{"compound": "Pd4SiP", "space_group": "P4/mmm", "system": "wavelength: 532, thickness: 10", "method": "PBEsol, from the optical spectrum", "ωp,intra [eV]": 5.52}
{"compound": "Ba2Pb(BO3)2", "space_group": "C2/m", "method": "r2SCAN, averaged at 300 K", "⟨mh*⟩ [m_0]": 1.26}
{"compound": "RbVCl3F3", "space_group": "R3m", "method": "HSE06", "calculated direct band gap [eV]": 2.49}
{"compound": "KNb3S6", "space_group": "P6322", "system": "wavelength: 555, thickness: 200", "method": "r2SCAN", "CIELAB red–green component": 0.00, "b* value": -10, "C* value in CIELAB colour space": 10, "solar absorptance of a flat surface [%]": 73, "T_vis (daylight, 200 nm thick film) [%]": 20, "bandwidth of hyperbolic dispersion [eV]": 0.58}
{"compound": "Ba3In2I8", "space_group": "C2", "method": "DD-r2SCANH with spin-orbit coupling", "calculated E_gap [eV]": 3.94}
{"compound": "K2Au3Tl", "space_group": "Pmma", "method": "LDA", "enthalpy of formation [eV atom⁻¹]": -0.25}
{"compound": "PtZnGa", "space_group": "F-43m", "method": "PBE", "mass per unit volume [g/cm^3]": 10.24, "E_hull (compound itself excluded from the hull) [meV per atom]": 33, "cohesive energy [eV atom⁻¹]": 3.57, "total DOS at the Fermi energy [per eV per atom]": 0.40}
{"compound": "LiBaP", "space_group": "P213", "method": "HSE06", "calculated direct band gap [eV]": 2.53}